First-principles data

| Crystal | Symmetry | Functional | Calculated E_gap [eV] |
|---|---|---|---|
| IrPTe | P2₁3, No. 198 | HSE06 | 1.55 |